First-principles data

compound	theory	remark	result
YF₃ (010) on an AuBr (001) substrate	r2SCAN+rVV10	-	W_sep 0.207 J/m2; shortest nearest-neighbor distance across the interface 2.99 Å; interface dipole potential 0.134 eV
P-6m2 TaN(11-20) on Pbam Y4C5(110)	r2SCAN+rVV10	-	W_sep 2.44 J/m2; shortest nearest-neighbor distance across the interface 2.07 Å; Φ(TaN) − Φ(Y₄C₅) 1.04 eV
ZrSi₂ (010) on a Cu (111) substrate, fit 4	r2SCAN+rVV10	-	W_sep 3.49 J/m2; shortest nearest-neighbor distance across the interface 2.31 Å; Φ(ZrSi₂) − Φ(Cu) 0.470 eV
LuPd (100) on a Cu₂ZnGeSe₄ (001) substrate	r2SCAN+rVV10	this method failed a lab check: work of separation	W_sep 2.90 J/m2
Al (111) on a La₂Zr₂O₇ (110) substrate, fit 2	r2SCAN+rVV10	this method failed a lab check: work of separation	W_sep 0.744 J/m2
RuSb₂ (010) on a ScAl₃C₃ (101̄2) substrate, fit 2	r2SCAN+rVV10	-	W_sep 1.62 J/m2; shortest nearest-neighbor distance across the interface 2.19 Å; interface dipole potential 0.904 eV
Pd(001) on Ta2O5(110) (B-type pentoxide structure)	r2SCAN+rVV10	this method failed a lab check: a work of adhesion's change between two substrates	W_sep 1.25 J/m2; Wad (capped at 2γ_metal) 1.25 J/m2; wetting angle 114 °
NiGe (101) on a HfTe₅ (010) substrate	r2SCAN+rVV10	-	W_sep 0.851 J/m2; shortest nearest-neighbor distance across the interface 2.42 Å; Φ(NiGe) − Φ(HfTe₅) 0.235 eV
Fe₃C (010) on a BaMg₂P₂ (0001) substrate, fit 2	r2SCAN+rVV10	this method failed a lab check: work of separation	W_sep 2.02 J/m2
Fm-3m Li2O(111) on P63mc ZnO(0001)B, fit 2	r2SCAN+rVV10	-	W_sep 1.67 J/m2; shortest nearest-neighbor distance across the interface 1.83 Å
NaErS₂ (101̄1) on a MoO₃ (100) substrate	r2SCAN+rVV10	-	W_sep 0.353 J/m2; shortest nearest-neighbor distance across the interface 2.19 Å; interface dipole potential -1.30 eV
Cs (110) on a cubic GaN (110) substrate	r2SCAN+rVV10	this method failed a lab check: work of separation	W_sep 0.618 J/m2
Ge₂Sb₂Te₅ (0001) on a KAuO₂ (001) substrate	r2SCAN+rVV10	-	W_sep 0.273 J/m2; shortest nearest-neighbor distance across the interface 3.61 Å; interface dipole potential 2.43 eV
KMgF₃ (100) on a SrMnO₃ (100) substrate	r2SCAN+rVV10	-	W_sep 1.81 J/m2; shortest nearest-neighbor distance across the interface 2.00 Å; interface dipole potential -3.13 eV
Pnnm OsAs2(101) on Pnnm RuAs2(101)	r2SCAN+rVV10	-	W_sep 3.44 J/m2; shortest nearest-neighbor distance across the interface 2.47 Å; interface dipole potential 0.0694 eV
SrCaGe (100) on a CdCl₂ (0001) substrate	r2SCAN+rVV10	-	W_sep 0.376 J/m2; shortest nearest-neighbor distance across the interface 2.97 Å; interface dipole potential -1.63 eV
cubic CdS (110) on a CdSnAs₂ (110) substrate	r2SCAN+rVV10	-	W_sep 1.15 J/m2; shortest nearest-neighbor distance across the interface 2.54 Å; interface dipole potential 0.221 eV
Immm LiC(101) on Pnma Sb2Se3(100)	r2SCAN+rVV10	-	W_sep 0.236 J/m2; shortest nearest-neighbor distance across the interface 2.60 Å; interface dipole potential 0.195 eV
MgSe (100) on a MgS (100) substrate	r2SCAN+rVV10	-	W_sep 0.340 J/m2; shortest nearest-neighbor distance across the interface 2.78 Å; interface dipole potential 0.122 eV
ErNiSb (110) on a La₂Hf₂O₇ (110) substrate	r2SCAN+rVV10	-	W_sep 0.940 J/m2; shortest nearest-neighbor distance across the interface 1.98 Å; interface dipole potential 1.60 eV
monoclinic HfO₂ (101̄) on a CaZn₂As₂ (101̄1) substrate	r2SCAN+rVV10	-	W_sep 1.05 J/m2; shortest nearest-neighbor distance across the interface 1.98 Å; interface dipole potential -0.476 eV
NiO (100) on a BaZrN₂ (001) substrate	r2SCAN+rVV10	-	W_sep 1.21 J/m2; shortest nearest-neighbor distance across the interface 2.16 Å; interface dipole potential 2.45 eV
CdTe (100) on an orthorhombic BaTiO₃ (100) substrate, fit 2	r2SCAN+rVV10	-	W_sep 0.597 J/m2; shortest nearest-neighbor distance across the interface 2.19 Å; interface dipole potential 2.53 eV
Sr₂Nb₅O₉ (001) on a Zr₃Te (100) substrate	r2SCAN+rVV10	-	W_sep 2.25 J/m2; shortest nearest-neighbor distance across the interface 2.23 Å; Φ(Sr₂Nb₅O₉) − Φ(Zr₃Te) -0.631 eV